Simulation summary

GW (G0W0@r2SCAN) predicts that BiInRb2I6 in Fm-3m, No. 225 has a computed band gap of 1.12 eV.

DFT-LDA gives IrLaH6 in R-3m, No. 166 a computed band gap of 2.26 eV.